## GaB4P5 (Cm), +3.6% shear strain between [001] and [010]
PBE+D3 results
remark: doubtful
hole effective mass (harmonic mean over directions): 0.316 m_0

## In2GaAl3N6 (Cm, no. 8), -3.6% (001) biaxial strain, out-of-plane dimension fixed
DFT (PBE) results
remark: doubtful
hole effective mass (harmonic mean over directions): 1.087 m_0

## MgCdZn2O4 (Amm2, no. 38), (001) plane strained biaxially by +1.2%
PBEsol+D3(BJ) results
hole effective mass (harmonic mean over directions): 0.466 m_0

## YLuAl2O6 (P-3m1, no. 164), uniaxial [0001] strain of +2.4%
r2SCAN meta-GGA results
hole effective mass (harmonic mean over directions): 1.308 m_0
strain-induced change in total energy: 3.536 meV per atom
uniaxial tensile stress (negative in compression): 4.300 GPa

## MnSbS3 (R-3), -2.4% biaxial strain in the (0001) plane
vdW-DF-C09 results
hole effective mass (harmonic mean over directions): 1.675 m_0
maximum spin magnetic moment on a single atom: 2.496 μB

## TaSbO5 (I4mm)
DFT-LDA results
remark: doubtful
hole effective mass (harmonic mean over directions): 1.450 m_0

## As2O5 (Fdd2, no. 43), (100) plane strained biaxially by -1.2%
DFT-LDA results
remark: doubtful
hole effective mass (harmonic mean over directions): 2.167 m_0

## K2NiF4-type Sr2MnO4, uniaxial [110] strain of +2%
DFT (PBEsol) results
hole effective mass (harmonic mean over directions): 1.969 m_0
maximum spin magnetic moment on a single atom: 2.549 μB
strain-induced change in total energy: 3.248 meV per atom
uniaxial tensile stress (negative in compression): 4.296 GPa
lab value: unstrained Sr2MnO4 (K2NiF4 type, I4/mmm): ordered moment = 2.42 μB (for Mn, along c, neutron diffraction)

## Ga2Al3P5 (R3m, no. 160)
DFT-LDA results
hole effective mass (harmonic mean over directions): 0.289 m_0

## Bi2S2Te (I4_1md, no. 109)
r2SCAN+D3(BJ) results
hole effective mass (harmonic mean over directions): 0.929 m_0

## GeBi3SbTe7 (P3m1, no. 156)
rev-vdW-DF2 results
hole effective mass (harmonic mean over directions): 0.070 m_0

## Mo2SSe3, sheet
DFT (PBEsol) results
hole effective mass (harmonic mean over directions): 0.638 m_0